DFT results

atomic H adsorbed on bare Ge(111), with adatoms and rest atoms (2×2), coverage 0.60 per nm² by r²SCAN+rVV10 (remark: the gap nearly closes, so it's sensitive to the cell and method) => E$_{def}$(surface) 0.60 eV, interaction energy of the strained adsorbate and surface in the distortion/interaction analysis -3.30 eV, non-local van der Waals contribution to the adsorption energy -0.01 eV, ΔZPVE upon adsorption 0.20 eV, highest harmonic wavenumber of the adsorbate 2032 cm⁻¹
gaseous Bi(OH)2, name: dihydroxobismuth by ωB97X-D3(BJ) => zero-point energy E$_{ZP}$ 0.687 eV, smallest harmonic wavenumber 76 cm⁻¹, highest ν$_{harm}$ 3874 cm⁻¹
Al substituting for one Si atom at a depth of 4.4 Å in Si-terminated tetragonal MoSi$_{2}$(112) by r²SCAN+rVV10 on rescaled rev-vdW-DF2 geometries (remark: the same calculation in rev-vdW-DF2 missed its lab check on pure metals) => substitutional energy of Al at the Si site (μ_Al and μ_Si from the pure solids) 0.11 eV
gaseous BH(NH2), name: amidohydridoboron by ωB97M-V//ωB97X-D3(BJ) (remark: more diffuse functions might bind the anion more; the ion is at best metastable) => weight of B-centered 2p orbitals in the relaxed anion's excess-electron orbital 57 %, weight of B-centered 2s orbitals in the relaxed anion's excess-electron orbital 24 %, weight of H-centered 1s orbitals in the relaxed anion's excess-electron orbital 7 %, fraction of the relaxed anion's excess-electron orbital outside the occupied free-atom shells 11 %, rms radius of the anion orbital holding the extra electron after geometry relaxation 2.0 Å
a-HfO$_{2}$ with a surface OH coverage of 6.7 per nm², trichloro(cyclopentadienyl)hafnium adsorbed on a full inhibitor layer of (dimethylamino)trimethylsilane (bound by SiMe3(NMe2) + H* → SiC3H9* + C2H7N; 2.5 per nm²), less one molecule per cell,, 1.19 nm² cell by transition-state theory on HSE06-D3(BJ)//r²SCAN+rVV10 (remark: not checked against measurements; one patch of a glass that a learned potential made; with estimated vibrations) => Arrhenius E$_{a}$ for molecular desorption at 250 °C 1.54 eV, decadic logarithm of the molecular desorption rate constant in s⁻¹ at 150 °C 1.6, decadic logarithm of the molecular desorption rate constant in s⁻¹ at 250 °C 5.1, decadic logarithm of the molecular desorption rate constant in s⁻¹ at 350 °C 7.5
Au in Fm-3m, Os on Au's site at the coherent twin boundary on (111) by r2SCAN => magnetic moment of Os at the site nearest the fault plane 0.86 Bohr magnetons, magnetic moment of Os far from the fault 1.06 Bohr magnetons
hexagonal ruthenium (Ru) in P6$_{3}$/mmc, #194, In replacing Ru at the peak of the γ-surface path for a 1/3[$\bar{1}$2$\bar{1}$0] displacement on (10$\bar{1}$0) by PBEsol on r²SCAN geometries (remark: not checked against measurements) => ΔE$_{seg}$ (site adjacent to the fault plane, nearest position, negative = segregation favored) -0.755 eV
slab model of the orthorhombic Pbcn ZrO$_{2}$ (010) surface (free-standing, 5 cation layers), indexed on a 5.0 × 5.6 × 5.2 Å cell, bare by HSE06 on r²SCAN+rVV10 geometries (remark: not checked against measurements) => energy of the parent bulk crystal relative to the bulk monoclinic (P21/c) phase 112.1 meV per cation
surface decomposition of SiH$_{2}$Br* to SiHBr* + H* on the Si termination of Mo$_{3}$Si(110) by harmonic transition-state theory on optB88-vdW//rev-vdW-DF2 (remark: the same calculation in rev-vdW-DF2 missed its lab check on barriers) => log10 of the forward rate constant in s⁻¹ at 200 °C 9.2, log10 of the forward rate constant in s⁻¹ at 300 °C 9.9, log10 of the forward rate constant in s⁻¹ at 400 °C 10.4, log10 of the reverse rate constant in s⁻¹ at 300 °C, per site at unit coverages 11.8
V_O in a-In-Ga-O (In:Ga = 2:1) by HISS (remark: a learned potential made the glass; not checked against measurements; some of its traps are shallow in r2SCAN, and may ionise in a larger cell) => σ over samples of E(+2/0), each charge state at its most stable site 0.13 eV
isolated Al⁰–Rh⁰ atom pair, lowest electronic state found, head-on collision, by centre-of-mass energy by scalar-relativistic ωB97M-V (remark: not checked against measurements) => internuclear separation at closest approach for E = 1 eV 1.632 Å, internuclear separation at closest approach for E = 3 eV 1.562 Å, internuclear separation at closest approach for E = 10 eV 1.418 Å, internuclear separation at closest approach for E = 30 eV 1.228 Å, internuclear separation at closest approach for E = 100 eV 0.988 Å, internuclear separation at closest approach for E = 300 eV 0.751 Å
isolated Ni⁰–Ta⁰ atom pair, lowest electronic state found, classical scattering by the repulsive part of the potential, by centre-of-mass energy by scalar-relativistic CCSD(T) (remark: not checked against measurements; less sure, as one determinant describes the pair poorly) => σ$_{MT}$(E = 100 eV) 3.94 Å², σ$_{MT}$(E = 300 eV) 2.62 Å²
gas-phase dissociation Zr(MeCp)2Me(OMe)⁻ → Zr(MeCp)2Me⁻ + OCH3 by ωB97M-V//ωB97X-D3(BJ) (remark: not checked against measurements; a ground state's spin is unsure; the ion is at best metastable) => ΔE of dissociation at 0 K 4.10 eV
t-Hf$_{0.5}$Zr$_{0.5}$O$_{2}$:Sm (P42/nmc) with 18.8% Sm on the cation sublattice and 4.69% charge-compensating V_O on the O sublattice, stress-free, one quasi-random Hf13Zr13Sm6O61 cell by LDA (remark: not checked against measurements; the tetragonal cell is distorted, and is tetragonal only on average; nearer to cubic than to tetragonal) => pseudocubic lattice parameter, shortest axis 5.103 Å, intermediate axis length of the pseudocubic unit cell 5.106 Å, longest edge of the pseudocubic cell 5.107 Å
β-gallium oxide, Te-for-O substitution (TeO), on the O site with 3 Ga neighbours at a mean 1.91 Å, net spin 1 μB at charge +5 and 0 μB at charge +4 by r2SCAN (remark: it has rearranged away from the named sites; one charge is never the lowest (negative U); the same atoms are lower as another defect; an unsure charge correction; from an extrapolated curve; such barriers missed their lab check, and real ones can be far lower) => ΔE$_{b}$ for electron capture, q = +5 (classical, from potential energy curves along the configuration coordinate) 0.62 eV
the gas-phase reaction MoCl4 → MoCl3 + Cl by PBE0-D3(BJ) => bond dissociation enthalpy at 298 K 333.4 kJ mol⁻¹, entropy of reaction at 298 K and 1 bar 137 J/(mol K)
amorphous In-Ga-Zn oxide (In:Ga:Zn = 4:2:3), In atom (bonded to 5 O; to 6 O without the defect; 3.88 Å from the defect) at an O vacancy holding one H (charge +1; as H on metal; the missing O was bonded to 1 In, 1 Ga and 1 Zn; nearest metals Ga at 2.0 Å, Zn at 2.0 Å, In at 2.2 Å, In at 3.2 Å and In at 3.3 Å) by r2SCAN (remark: such values missed their lab check, which had only other elements; a learned potential made the glass; includes a lasting rearrangement of the glass) => ¹¹⁵In quadrupolar coupling constant C_Q 113 MHz, quadrupolar asymmetry parameter η$_{Q}$ 0.41
monoclinic IGZO (InGaZnO$_{4}$) in P2/m, #10, Al-for-Zn substitution next to a Li-for-Zn substitution (AlZn–LiZn), with its cations ordered, in its lowest form at each charge by HSE06 (remark: not checked against measurements) => hydrostatic strain-induced shift in formation energy for charge state q = 0 at ΔV/V = -1.5% -141 meV, hydrostatic strain-induced shift in formation energy for charge state q = 0 at ΔV/V = +1.5% 128 meV, formation energy at -2% (001) biaxial strain relative to the unstrained crystal, q = 0 -136 meV, formation energy at +2% (001) biaxial strain relative to the unstrained crystal, q = 0 93 meV, strain-induced shift in formation energy for charge state q = 0, uniaxial stress along [100], ε = -1% -23 meV, strain-induced shift in formation energy for charge state q = 0, uniaxial stress along [100], ε = +1% 22 meV
Zn-Si co-doped wurtzite AlN with 8.33% Zn and 8.33% Si on the cation sites, (0001) film at -2% biaxial strain, one quasi-random Al40Zn4Si4N48 cell by r²SCAN+rVV10 => mean Z* of N normal to the c axis -2.52 e, mean Z*$_{zz}$ of N (z ∥ c) -2.67 e
CHCCCHCHC adsorbed on the Ni/Si termination of NiSi(111) by rev-vdW-DF2 (remark: this method missed its lab check) => formation energy (reference species: CH$_{4}$(g), H$_{2}$(g)) 7.78 eV
trigonal intermetallic Ni$_{2}$Al$_{3}$ in P$\bar{3}$m1, #164, disorder due to antisite defects, long-range order parameter 0.75, where 1 is ordered and 0 random by LDA on PBEsol geometries => Fermi-level DOS per atom 0.34 states/(eV atom), ΔE per atom with respect to the ideal crystal 0.159 eV atom⁻¹
isolated Al⁰–Cu⁰ atom pair, lowest electronic state found, head-on collision, by centre-of-mass energy by scalar-relativistic r²SCAN (remark: not checked against measurements) => internuclear separation at closest approach for E = 1000 eV 0.4515 Å, internuclear separation at closest approach for E = 3000 eV 0.2994 Å
HF-induced splitting of Sc(OH)F(H$_{2}$O)-OSc(OH)$_{2}$(H$_{2}$O) (Sc$_{2}$O$_{3}$ model cluster) at its Sc–O bond with H$_{3}$O⁺ as co-reactant under aqueous conditions, 3 further explicit waters, etchant at 1 mol/L, its parts already together, a path on which the metal first binds the new group by r²SCAN-D4/SMD//B3LYP-D4 (remark: this method missed its lab check; the change with temperature is unreliable; the metal has fewer neighbors than in many solids, so may react far more easily than its film; the metal may hold too few waters; ωB97M-V's barriers on metals are below measured ones; forms with a further bridge, which can be much lower, were left out) => log10 of the pseudo-first-order Eyring rate constant per bond in s⁻¹ at 80 °C and 1 mol/L preassociated etchant 6.1
surface decomposition of SiHBr$_{3}$* to SiBr$_{3}$* + H* on the Si termination of NbSi$_{2}$(10$\bar{1}$2) by optB88-vdW//rev-vdW-DF2 (remark: the same calculation in rev-vdW-DF2 missed its lab check; no saddle was found on the path) => ΔE$_{max}$ of the proposed path vs. adsorbed reactant 0.02 eV, apparent barrier along the proposed path, referenced to the gas-phase reactant -0.54 eV